First-principles data

With r²SCAN, we obtain for interstitial W (W_i) diffusion in m-zirconium oxide (path: the lowest for long-range travel along one line, charge +2) (remark: not checked against measurements) a diffusion barrier of 2.91 eV.
Calculations on diffusion of the Si vacancy along the Σ3 (112)[1-10] symmetric tilt grain boundary in fluorite CoSi2 with RPBE (remark: not checked against measurements) yield an activation energy for migration along [1-10] of 0.93 eV, an activation energy for migration along [11-1] of 1.59 eV, a lowest-direction migration energy relative to bulk of -0.71 eV and a migration barrier in the easiest direction minus the bulk's, plus the segregation energy of -1.46 eV.
Calculations on Cu migration by the interstitial mechanism in zinc-blende ZnS (space group F-43m) (path: the lowest for long-range travel, charge +1) with r²SCAN (remark: not checked against measurements) yield a diffusion barrier of 0.49 eV, a migration volume (positive if pressure raises the barrier) of -1.8 Å^3, a rate of change of the diffusion barrier with equibiaxial tensile strain in the (001) plane, lowest value over orientations of 6 meV/%, a strain derivative of the migration barrier for biaxial strain in the (001) plane (tensile positive), maximum over orientations of 9 meV/%, a minimum strain derivative of the migration barrier over orientations, uniaxial stress along [110] (tensile strain positive) of -1 meV/% and an upper limit over orientations of the slope of hopping barrier versus tensile strain, uniaxial loading along [110] of 10 meV/%.
With PBEsol, we obtain for interstitial F (F_i) diffusion in rock-salt titanium monocarbide (space group Fm-3m, #225) (path: the lowest for long-range travel) (remark: not checked against measurements) a diffusion barrier of 4.88 eV.
Calculations on interstitial Si in HfSi (space group Pnma) with RPBE (remark: the same calculation in r2SCAN missed its lab check on diffusion in compounds) yield an energy barrier for migration in the a direction, Em of 0.96 eV, a diffusion activation energy Q along the a axis, defect formation plus migration, stoichiometric composition at 300 °C of 5.40 eV, a b-axis migration barrier of 1.53 eV, a Qb (formation plus migration), stoichiometric composition at 300 °C of 5.97 eV, an activation energy for migration along [001] of 1.53 eV and a defect formation energy plus migration barrier along the c axis, stoichiometric crystal at 300 °C of 5.97 eV.
With optB86b-vdW on r²SCAN geometries, we obtain for vacancy-mediated Cu diffusion in cubic ZrC (zirconium monocarbide) (space group Fm-3m, #225) (occupying the Zr lattice site, associated with a missing Zr atom) (remark: not checked against measurements; a lower path may be missing; activation energies built on it missed their lab check) an activation energy for migration in three dimensions of 4.29 eV and a peak energy of the highest impurity–vacancy exchange step, measured from the most strongly bound impurity–vacancy pair of 2.07 eV.
Calculations on vacancy-mediated Co diffusion in hexagonal Ti5Si3 (pentatitanium trisilicide) (space group P63/mcm, #193) (occupying the Ti lattice site, associated with a missing Ti atom) with r²SCAN (remark: not checked against measurements; activation energies built on it missed their lab check) yield an Em along [001] of 2.62 eV, an upper bound on the 3D migration barrier of 3.25 eV and a peak energy of the highest impurity–vacancy exchange step, measured from the most strongly bound impurity–vacancy pair of 2.29 eV.
With r²SCAN, we obtain for diffusion of the O vacancy in bulk rock-salt MgO (charge state of the defect: 0) (remark: not checked against measurements; not relaxed in its magnetic state) a migration barrier Em of 4.68 eV.
Calculations on interstitial Ru (Ru_i) diffusion in hexagonal TiB2 (titanium diboride) (space group P6/mmm, #191) with RPBE on r²SCAN geometries (remark: not checked against measurements) yield an activation energy for migration within the (001) plane of 0.32 eV and an activation energy for migration in three dimensions of 1.81 eV.
With r²SCAN, we obtain for vacancy-mediated Pt diffusion in tetragonal WSi2 (tungsten silicide) (space group I4/mmm, #139) (occupying the Si lattice site, associated with a missing Si atom) (remark: not checked against measurements; activation energies built on it missed their lab check) an activation energy for migration within the (001) plane of 0.67 eV, an upper bound on the 3D migration barrier of 2.65 eV and a peak energy of the highest impurity–vacancy exchange step, measured from the most strongly bound impurity–vacancy pair of 0.33 eV.
Calculations on W migration by the vacancy mechanism in ZrB2 (space group P6/mmm) (on Zr's site, paired with a vacancy of Zr) with optB86b-vdW on r²SCAN geometries (remark: not checked against measurements; activation energies built on it missed their lab check) yield an activation energy for migration within the (001) plane of 6.73 eV, an upper bound on the 3D migration barrier of 8.42 eV and a peak energy of the highest impurity–vacancy exchange step, measured from the most strongly bound impurity–vacancy pair of 6.73 eV.
With RPBE, we obtain for the Sc adatom on Al-terminated L12 Al3Sc(210) (ideal cut, lowest-energy termination) (remark: the same calculation in r2SCAN missed its lab check on pure metals' adatoms; a lower path may exist; uses lower magnetic states in which it wasn't relaxed; this ideal face wouldn't be stable in equilibrium) a migration barrier perpendicular to [001] of 2.02 eV.
Calculations on interstitial As (As_i) diffusion in monoclinic InGaZnO4 (indium gallium zinc oxide) (space group P2/m, #10) (with its cations ordered, path: the lowest for long-range travel along one line, charge +3) with HSE06 (remark: not checked against measurements) yield a diffusion barrier of 1.49 eV.
Calculations on the Si vacancy on Si/Ti-terminated FeB-type TiSi(010) (ideal cut) with PBEsol (remark: the same calculation in r2SCAN missed its lab check on pure metals' adatoms; this ideal face wouldn't be stable in equilibrium) yield an Em (∥ [001]) of 2.36 eV, a ΔEf + ΔEm for diffusive transport along [001], stoichiometric crystal at 300 °C of 3.73 eV, a migration barrier perpendicular to [001] of 1.14 eV and a ΔEf + ΔEm for diffusive transport perpendicular to [001], stoichiometric crystal at 300 °C of 2.51 eV.
Calculations on interstitial Ag (Ag_i) diffusion in trigonal Nb2N (niobium subnitride) (space group P-31m, #162) with optB86b-vdW on r²SCAN geometries (remark: not checked against measurements) yield an activation energy for migration within the (001) plane of 1.20 eV, an activation energy for migration in three dimensions of 2.92 eV and a solution energy at the highest saddle point, relative to bulk Ag of 7.78 eV.
With PBEsol, we obtain for interstitial H (H_i) diffusion in fcc nickel (path: the lowest for long-range travel) a diffusion barrier of 0.47 eV.
With PBEsol, we obtain for Si vacancy in Ru2Si (space group Pnma) (remark: the same calculation in r2SCAN missed its lab check on diffusion in compounds; its lowest form is Ru vacancy plus Ru on Si's site) an energy barrier for migration in the a direction, Em of 2.82 eV, a diffusion activation energy Q along the a axis, defect formation plus migration, stoichiometric composition at 300 °C of 5.23 eV, an Esp − E_unrec (∥ a), saddle point minus unreconstructed defect of 2.30 eV, a b-axis migration barrier of 1.97 eV, a Qb (formation plus migration), stoichiometric composition at 300 °C of 4.38 eV and a diffusion barrier along [010] with the lowest metastable state along the pathway as the energy zero of 1.58 eV.
Calculations on interstitial C (C_i) diffusion in cubic yttrium(III) oxide (path: the lowest for long-range travel, charge +4) with PBEsol (remark: not checked against measurements) yield a diffusion barrier of 1.83 eV.
With optB86b-vdW on r²SCAN geometries, we obtain for vacancy-mediated Fe diffusion in tetragonal CuAl2 (copper dialuminide) (space group I4/mcm, #140) (occupying the Al lattice site, associated with a missing Al atom) (remark: not checked against measurements; an upper bound; a lower path may be missing; activation energies built on it missed their lab check) an activation energy for migration within the (110) plane of 0.75 eV, an upper bound on the 3D migration barrier of 0.99 eV and a peak energy of the highest impurity–vacancy exchange step, measured from the most strongly bound impurity–vacancy pair of 0.75 eV.
With PBEsol, we obtain for Ca on Si's site paired with one Si vacancy in CaSi (space group Cmcm) (remark: the same calculation in r2SCAN missed its lab check on diffusion in compounds; a lower path may exist) an energy barrier for migration in the a direction, Em of 2.89 eV, a diffusion activation energy Q along the a axis, defect formation plus migration, stoichiometric composition at 300 °C of 6.76 eV, a b-axis migration barrier of 3.13 eV and a Qb (formation plus migration), stoichiometric composition at 300 °C of 7.00 eV.
With optB86b-vdW on r²SCAN geometries, we obtain for interstitial Mg (Mg_i) diffusion in orthorhombic TiSi2 (titanium disilicide) (space group Fddd, #70) (a is the shortest and c the longest lattice vector) (remark: not checked against measurements; a lower, disordered structure isn't counted) an Em along [101] of 0.46 eV, an activation energy for migration in three dimensions of 0.86 eV, a solution energy at the highest saddle point, relative to bulk Mg of 4.18 eV, a true interstitial energy above the ground-state configuration on a host lattice site of 0.37 eV and a migration barrier for purely interstitial diffusion, without occupying a host lattice site of 0.86 eV.
Calculations on the Ti adatom on Al-terminated Cmmm Al2Ti(110) (ideal cut, lowest-energy termination, with the a axis shorter than b) with PBEsol (remark: the same calculation in r2SCAN missed its lab check on pure metals' adatoms; its lowest form is Ti on Al's site plus Al adatom; a lower path may exist; uses lower magnetic states in which it wasn't relaxed; this ideal face wouldn't be stable in equilibrium) yield an Em (∥ [001]) of 1.36 eV, a ΔEf + ΔEm for diffusive transport along [001], stoichiometric crystal at 300 °C of 2.12 eV, a saddle-point energy for migration along [001] relative to the path's lowest metastable state of 1.15 eV and an energy of the saddle point for diffusion in the [001] direction with respect to the unreconstructed defect of 1.12 eV.
With r²SCAN, we obtain for O migration by the interstitial mechanism in C (space group Fd-3m) (path: the lowest for long-range travel, charge 0) a diffusion barrier of 3.04 eV.
Calculations on GB diffusion of self-interstitial Al in CsCl-type IrAl along the symmetric Σ5 (310) boundary with tilt axis [001] with RPBE (remark: not checked against measurements) yield an activation energy for migration along [001] of 1.15 eV.